Simulation summary

- tetragonal Tc-Ni compound TcNi [P4/nmm], m/n superlattice, m = 2, n = 2: DFT-PBE density 10.26 g/cm³, mean distance to the nearest neighbour 2.552 Å, lattice constant a 2.628 Å, lattice constant c 7.337 Å, mean distance from Tc to its 12 nearest neighbours 2.659 Å, mean distance from Ni to its 12 nearest neighbours 2.578 Å
- Ge2SbScSe5, freestanding sheet: rev-vdW-DF2 (remark: doubtful) electron affinity 4.33 eV